Relaxed structures from a DFT study of the aqueous equilibrium [Zr(C2O4)(H2O)6]²⁺ ⇌ [Zr(C2O4)(OH)(H2O)4]⁺ + H2O + H⁺; ligand, in any protonation state: oxalate

They can include metastable forms and fragments. Learned potentials proposed many of the starting structures.

A dissolved species (2 C, 9 H, 9 O and 1 Zr atoms, charge +1, singlet), relaxed in B3LYP-D4 in a continuum of water:
21
pbc="F F F"
Zr -0.17 -0.127 -0.246
O 0.999 1.616 -0.708
C 2.291 1.566 -0.789
O 3.032 2.504 -1.041
C 2.841 0.134 -0.523
O 4.038 -0.111 -0.553
O 1.895 -0.717 -0.281
O -1.475 1.712 -0.064
O 0.041 0.27 1.98
O 0.006 -2.263 0.474
O -0.694 -0.593 -2.025
O -2.241 -0.863 0.441
H -1.143 2.533 -0.466
H -2.436 1.682 -0.203
H -0.468 0.966 2.427
H 0.16 -0.453 2.618
H 0.8 -2.768 0.23
H -0.76 -2.859 0.41
H -1.17 -0.908 -2.802
H -2.569 -0.563 1.306
H -2.977 -0.758 -0.184

A dissolved species (2 C, 11 H, 10 O and 1 Zr atoms, charge +1, singlet), relaxed in B3LYP-D4 in a continuum of water:
24
pbc="F F F"
Zr 0.225 -0.068 0.132
O 0.487 0.871 -1.777
C 0.278 0.244 -2.89
O 0.423 0.709 -4.012
C -0.194 -1.224 -2.665
O -0.272 -1.529 -1.416
O -0.449 -1.963 -3.61
O -2.079 -0.122 0.045
O -0.473 -2.042 1.166
O 1.87 1.47 0.657
O -0.073 0.279 2.366
O 1.974 -1.019 0.218
O -0.717 2.102 0.252
H -0.897 -0.008 2.794
H -2.569 0.586 0.495
H 2.685 1.067 1.001
H 2.01 -1.971 0.044
H 0.127 -2.368 1.856
H -0.389 2.719 -0.423
H -0.704 2.586 1.094
H -2.562 -0.949 0.201
H 0.164 1.135 2.76
H -0.557 -2.766 0.522
H 1.692 2.26 1.193

A dissolved species (2 C, 7 H, 8 O and 1 Zr atoms, charge +1, singlet), relaxed in B3LYP-D4 in a continuum of water:
18
pbc="F F F"
Zr 0.01 -0.47 -0.225
O 1.744 0.65 0.224
C 1.851 1.901 -0.12
O 2.796 2.634 0.109
C 0.584 2.401 -0.892
O -0.303 1.457 -1.029
O 0.485 3.545 -1.295
O 0.696 -2.028 1.191
O 0.556 -1.517 -1.721
O -0.978 0.2 1.694
O -2.108 -0.953 -0.696
H -2.856 -0.464 -0.313
H 0.638 -2.224 -2.373
H -1.293 1.116 1.78
H 0.883 -1.86 2.13
H -1.58 -0.36 2.212
H -2.376 -1.255 -1.581
H 1.252 -2.773 0.906

A dissolved species (2 C, 9 H, 9 O and 1 Zr atoms, charge +1, singlet), relaxed in B3LYP-D4 in a continuum of water:
21
pbc="F F F"
Zr -0.186 -0.144 -0.338
O 1.008 1.578 -0.815
C 2.298 1.504 -0.906
O 3.053 2.428 -1.171
C 2.826 0.064 -0.635
O 4.018 -0.201 -0.672
O 1.867 -0.768 -0.38
O -1.467 1.712 -0.186
O 0.013 0.248 1.888
O -0.047 -2.282 0.371
O -0.707 -0.604 -2.122
O -2.283 -0.85 0.306
H -2.248 1.769 0.39
H -1.013 2.571 -0.152
H -0.472 0.962 2.334
H 0.115 -0.475 2.53
H -0.758 -2.692 0.892
H 0.801 -2.629 0.693
H -1.194 -0.909 -2.896
H -2.609 -0.594 1.186
H -3.013 -0.689 -0.315

A dissolved species with 12 outer waters (2 C, 33 H, 21 O and 1 Zr atoms, charge +1, singlet), relaxed in B3LYP-D4 in a continuum of water:
57
pbc="F F F"
Zr 0.341 0.739 -0.842
O 1.692 2.381 -0.249
C 2.968 2.307 -0.433
O 3.791 3.163 -0.133
C 3.387 0.967 -1.098
O 4.568 0.725 -1.354
O 2.395 0.188 -1.325
O -1.004 2.493 -0.215
O 0.292 0.406 1.355
O 0.47 -1.442 -0.923
O 0.058 1.36 -2.685
O -1.755 -0.03 -0.94
H -1.774 2.232 0.364
H -0.569 3.241 0.264
H 0.042 1.146 1.982
H -0.014 -0.434 1.795
H -0.29 -2.065 -0.775
H 1.302 -1.982 -1.045
H -0.571 2.028 -3.012
H -2.195 -0.402 -0.135
H -2.459 0.432 -1.479
O -2.889 -0.915 1.343
H -3.676 -1.465 1.474
H -2.179 -1.271 1.937
O -3.606 1.157 -2.432
H -4.418 1.347 -1.939
H -3.185 2.036 -2.591
O -0.689 -1.697 2.684
H -0.598 -1.614 3.645
H -0.416 -2.631 2.447
O -0.079 -4.146 1.838
H 0.887 -4.164 1.628
H -0.532 -4.008 0.98
O 4.859 -1.92 -2.101
H 5.646 -2.263 -1.65
H 4.81 -0.966 -1.849
O -2.899 1.825 1.572
H -3.78 2.227 1.579
H -3.035 0.848 1.556
O 2.566 -3.05 -1.248
H 3.42 -2.644 -1.565
H 2.34 -3.729 -1.903
O -2.013 3.348 -2.672
H -2.218 4.282 -2.827
H -1.691 3.283 -1.746
O -0.544 2.33 3.007
H -0.198 3.137 2.573
H -1.467 2.26 2.68
O 0.448 4.282 1.245
H 1.174 3.827 0.763
H 0.549 5.23 1.072
O 2.613 -4.073 1.299
H 3.039 -4.943 1.284
H 2.666 -3.744 0.368
O -1.487 -3.212 -0.404
H -2.23 -2.724 -0.008
H -1.864 -3.691 -1.159

A dissolved species with 12 outer waters (2 C, 33 H, 21 O and 1 Zr atoms, charge +1, singlet), relaxed in B3LYP-D4 in a continuum of water:
57
pbc="F F F"
Zr 0.854 -0.634 -0.444
O 2.435 0.845 -0.688
C 3.672 0.521 -0.793
O 4.611 1.303 -0.946
C 3.906 -1.011 -0.709
O 5.027 -1.497 -0.792
O 2.804 -1.663 -0.545
O -0.013 1.375 -0.376
O 1.129 -0.603 1.736
O 0.486 -2.811 -0.096
O 0.524 -0.93 -2.39
O -1.338 -0.926 -0.005
H -0.968 1.621 -0.25
H 0.509 2.225 -0.432
H 0.773 0.17 2.286
H 1.027 -1.426 2.295
H -0.271 -3.094 0.474
H 1.227 -3.454 0.054
H 0.592 -1.751 -2.898
H -1.684 -0.531 0.835
H -1.978 -0.637 -0.718
O 2.705 -4.292 0.269
H 3.089 -3.457 -0.073
H 2.883 -4.953 -0.418
O -5.24 -1.363 -2.653
H -6.069 -1.041 -2.264
H -5.203 -2.3 -2.403
O -1.402 -3.652 1.678
H -2.228 -3.143 1.704
H -1.672 -4.584 1.653
O -1.242 0.579 -3.811
H -0.531 0.088 -3.327
H -0.966 1.508 -3.792
O -2.613 2.035 -0.089
H -2.964 1.421 -0.783
H -2.905 2.929 -0.322
O -3.025 0.043 -1.827
H -3.821 -0.459 -2.125
H -2.483 0.251 -2.63
O -2.353 0.477 2.107
H -2.64 1.162 1.457
H -3.148 0.212 2.594
O 0.82 3.792 2.352
H 0.933 3.842 1.373
H 0.185 4.491 2.57
O 0.068 1.288 3.174
H 0.291 2.199 2.861
H -0.86 1.12 2.897
O 0.763 -2.789 3.196
H 0.538 -2.582 4.116
H -0.062 -3.151 2.801
O 1.17 3.755 -0.387
H 0.682 4.423 -0.892
H 2.124 3.844 -0.658
O 3.787 3.938 -1.013
H 3.95 4.271 -1.909
H 4.114 3.005 -1.022

A dissolved species with 12 outer waters (2 C, 35 H, 22 O and 1 Zr atoms, charge +1, singlet), relaxed in B3LYP-D4 in a continuum of water:
60
pbc="F F F"
Zr 0.531 0.232 -0.57
O 0.929 0.833 -2.636
C 0.612 0.097 -3.642
O 0.826 0.35 -4.824
C -0.109 -1.212 -3.211
O -0.197 -1.344 -1.946
O -0.543 -2.012 -4.05
O -1.769 0.314 -0.556
O -0.205 -1.549 0.693
O 2.297 1.649 -0.285
O 0.381 0.84 1.607
O 2.202 -0.904 -0.506
O -0.248 2.378 -0.801
H -0.519 0.706 2.004
H -2.189 1.169 -0.377
H 3.108 1.267 0.128
H 2.143 -1.877 -0.385
H 0.403 -1.727 1.454
H 0.236 3.104 -1.277
H -0.77 2.785 -0.07
H -2.293 -0.368 -0.049
H 0.639 1.759 1.872
H -0.324 -2.42 0.234
H 2.277 2.609 -0.05
O -3.09 -1.478 0.909
H -2.262 -1.923 1.159
H -3.493 -2.058 0.21
O -1.798 3.226 1.298
H -2.564 3.812 1.204
H -2.119 2.407 1.741
O -2.183 0.771 2.534
H -2.38 0.73 3.483
H -2.714 0.064 2.119
O 2.357 4.28 0.445
H 1.792 4.136 1.244
H 3.218 4.589 0.764
O 0.68 3.442 2.379
H 0.737 3.641 3.326
H -0.261 3.587 2.119
O 1.611 -1.639 2.703
H 1.526 -0.668 2.689
H 1.317 -1.902 3.588
O -4.059 -3.034 -1.099
H -3.327 -3.312 -1.701
H -4.684 -2.556 -1.665
O -0.498 -4.046 -0.324
H -0.972 -4.634 0.283
H -0.998 -4.076 -1.178
O -1.93 -3.915 -2.642
H -1.448 -3.269 -3.22
H -2.086 -4.702 -3.186
O 4.345 0.103 0.685
H 4.274 -0.031 1.643
H 3.623 -0.46 0.291
O 2.224 -3.643 0.169
H 1.304 -3.908 -0.049
H 2.181 -3.385 1.104
O 1.028 4.446 -1.943
H 1.608 4.176 -2.672
H 1.623 4.551 -1.166

A dissolved species with 12 outer waters (2 C, 35 H, 22 O and 1 Zr atoms, charge +1, singlet), relaxed in B3LYP-D4 in a continuum of water:
60
pbc="F F F"
Zr 0.071 0.069 0.264
O 0.382 1.002 -1.673
C 0.159 0.397 -2.782
O 0.332 0.871 -3.905
C -0.373 -1.045 -2.571
O -0.527 -1.337 -1.343
O -0.608 -1.803 -3.523
O -2.178 0.118 0.193
O -0.708 -1.938 1.271
O 1.874 1.415 0.639
O 0.024 0.419 2.476
O 1.734 -1.114 0.24
O -0.696 2.26 0.412
H -0.664 -0.033 3.028
H -2.628 0.566 0.964
H 2.668 1.01 1.059
H 1.611 -2.085 0.172
H -0.107 -2.689 1.049
H -0.33 2.931 -0.221
H -0.627 2.671 1.301
H -2.651 -0.74 0.052
H 0.097 1.353 2.795
H -1.575 -2.215 0.884
H 1.868 2.379 0.858
O -3.362 1.07 2.392
H -2.96 0.396 2.981
H -2.992 1.916 2.69
O -3.084 -2.405 -0.009
H -3.926 -2.694 0.373
H -3.046 -2.766 -0.934
O 0.499 -4.31 -2.455
H -0.134 -5.03 -2.594
H 0.082 -3.529 -2.872
O 0.06 3.087 2.926
H 0.775 3.618 2.508
H -0.356 3.643 3.602
O -1.937 -0.981 3.673
H -1.685 -1.716 3.082
H -1.895 -1.329 4.577
O 0.348 4.25 -1.122
H 0.674 3.993 -2.026
H -0.257 4.995 -1.262
O -2.915 -3.263 -2.589
H -2.756 -4.216 -2.67
H -2.114 -2.843 -2.969
O 1.867 4.09 1.14
H 1.416 4.332 0.295
H 2.726 4.538 1.137
O 0.995 -3.782 0.19
H 1.532 -4.501 0.555
H 0.798 -4.024 -0.751
O 3.874 -0.217 1.553
H 3.156 -0.755 1.127
H 3.809 -0.412 2.5
O 1.174 3.526 -3.608
H 0.912 2.585 -3.747
H 2.139 3.532 -3.695
O 3.061 -0.846 -2.186
H 2.599 -0.909 -1.317
H 3.769 -1.503 -2.132
